DFT results

crystal, space group, system, method, remark, result, experiment
BaAg2TiSe4, I222, -1% biaxial strain in the (001) plane, GGA-PBE, doubtful: the gap is so narrow that the bands may be crossed or inverted, calculated smallest direct gap 0.072 eV, -
face-centered tetragonal indium, -, -, GGA-PBEsol, -, density of states within about 0.2 eV of the Fermi level 0.470 states/eV per atom; mean Fermi velocity 14.83 10⁵ m/s; elastic constant C11 41.56 GPa; elastic constant C12 47.24 GPa; elastic constant C13 42.07 GPa; elastic constant C33 44.24 GPa, "C11 = 45.35 GPa (bct, single crystal, 300 K), C12 = 40.06 GPa (bct, single crystal, 300 K), C13 = 40.5 GPa (single crystal, 293 K), C33 = 45.15 GPa (bct, single crystal, 300 K)"
Cu3Pt2, R-3m, "(11-20) biaxial strain, ε∥ = +2%, ε⊥ = 0", GGA-PBE, doubtful, "mean in-plane stress, positive in tension 7.604 GPa", -
Cr2CuGaSe6, R3, -, SevenNet-0 (machine-learned potential), doubtful: it relaxed to a cell whose proportions differ from the given one's by over 8%, bulk modulus 19 GPa, -